Computed values

NbFe$_{2}$Pt$_{3}$ (space group No. 123) was studied in r2SCAN, where its ΔE$_{f}$ equals -0.5 eV atom⁻¹.
Within r2SCAN, AuZn$_{8}$Ga$_{2}$ (space group No. 12) is found to have a ΔE$_{f}$ of 0.0 eV atom⁻¹.
Within r2SCAN, La$_{2}$B$_{5}$ (space group No. 14) is found to have a ΔE$_{f}$ of -0.5 eV atom⁻¹.
Within r2SCAN, ScMnCoP$_{2}$ (space group No. 119) is found to have a ΔE$_{f}$ of -0.9 eV atom⁻¹.
C$_{10}$H$_{15}$ClN$_{4}$OSZn (space group No. 2) was studied in r2SCAN+rVV10, where its ΔE$_{f}$ equals -0.2 eV atom⁻¹.
Within r2SCAN, Zn4FeSe5 (space group Cm) is found to have a ΔE$_{f}$ of -0.7 eV atom⁻¹.
monoclinic titanium(IV) bromide was studied in r2SCAN+rVV10, where its ΔE$_{f}$ equals -1.3 eV atom⁻¹. When it is measured, the formation enthalpy is -618 kJ/mol (SnBr4 type).
Within r2SCAN, Ti$_{6}$RuRh$_{5}$ (space group No. 71) is found to have a ΔE$_{f}$ of -0.8 eV atom⁻¹.
Within r2SCAN, Li$_{4}$TiTcO$_{6}$ (space group No. 5) is found to have a ΔE$_{f}$ of -2.4 eV atom⁻¹.
Ti$_{3}$Ga$_{2}$Al (space group No. 65) was studied in r2SCAN, where its ΔE$_{f}$ equals -0.5 eV atom⁻¹.
Within r2SCAN+U, Sr$_{2}$Pb$_{2}$CuFeO$_{6}$ (space group No. 30) is found to have a ΔE$_{f}$ of -1.9 eV atom⁻¹.
RhCu$_{4}$Zn (space group No. 12) was studied in r2SCAN, where its ΔE$_{f}$ equals -0.1 eV atom⁻¹.